DFT results

r2SCAN predicts that Ga4MoRh5 (space group P4/mmm) has a Mo-site V_zz of 3.52 ×10²¹ V/m², a η_Q(Mo) of 0.00, a Mo NQCC (absolute value) of 1.87 MHz and a highest-frequency Mo NQR line of 0.562 MHz.
r2SCAN predicts that CrCu6Pd12 (space group R-3) has a Cr-site V_zz of -0.53 ×10²¹ V/m², a η_Q(Cr) of 0.00, a Cr NQCC (absolute value) of 1.92 MHz, a highest-frequency Cr NQR line of 0.962 MHz, a Cu-site V_zz of 0.65 ×10²¹ V/m² and a η_Q(Cu) of 0.72.
r2SCAN+rVV10 gives TaTe5 (space group Cmcm) a Ta-site V_zz of 5.20 ×10²¹ V/m², a η_Q(Ta) of 0.53, a Ta NQCC (absolute value) of 399 MHz and a highest-frequency Ta NQR line of 83.0 MHz.
r2SCAN predicts that BNiRh2 (space group Pnma) has a Ni-site V_zz of -0.51 ×10²¹ V/m², a η_Q(Ni) of 0.37, a Ni NQCC (absolute value) of 2.01 MHz, a highest-frequency Ni NQR line of 1.03 MHz, a Rh-site V_zz of -2.75 ×10²¹ V/m² and a η_Q(Rh) of 0.70.
r2SCAN gives K2N4WZr (space group I-4) a Zr-site V_zz of 4.22 ×10²¹ V/m², a η_Q(Zr) of 0.00, a Zr NQCC (absolute value) of 18.0 MHz, a highest-frequency Zr NQR line of 5.39 MHz, a W-site V_zz of 6.35 ×10²¹ V/m² and a η_Q(W) of 0.00.
r2SCAN predicts that YGa4 (space group Imma) has an Y-site V_zz of 1.05 ×10²¹ V/m² and a η_Q(Y) of 0.03.
r2SCAN gives As2ScY2 (space group P4/mbm) an Y-site V_zz of -1.69 ×10²¹ V/m², a η_Q(Y) of 0.56, a Sc-site V_zz of -1.94 ×10²¹ V/m², a η_Q(Sc) of 0.00, a Sc NQCC (absolute value) of 10.3 MHz and a highest-frequency Sc NQR line of 2.21 MHz.
r2SCAN gives Al9Ca2Cu3 (space group C2/c) a Ca-site V_zz of -0.22 ×10²¹ V/m², a η_Q(Ca) of 0.60, a Ca NQCC (absolute value) of 0.218 MHz and a highest-frequency Ca NQR line of 0.045 MHz.